PBEsol gives Ce-alloyed polar Pca2₁ ZrO2 with Ce on 9.38% of cation sites (zero stress, one Zr29Ce3O64 SQS supercell, coherent switching path through the t-phase) (remark: the same calculation in r2SCAN+rVV10 missed its lab check; real films switch at far lower fields) an E_c,int from the path's maximum slope, forward direction of 7.5 MV/cm and a homogeneous-switching coercive field from the path's steepest slope, backward of 7.0 MV/cm.
r2SCAN predicts that wurtzite-type GaN (biaxially strained (-1%) (0001) film, coherent polarization reversal through the layered hexagonal phase) (remark: the same calculation in r2SCAN+rVV10 missed its lab check; real films switch at far lower fields) has an E_c,int from the path's maximum slope, forward direction of 50.1 MV/cm and a homogeneous-switching coercive field from the path's steepest slope, backward of 50.1 MV/cm.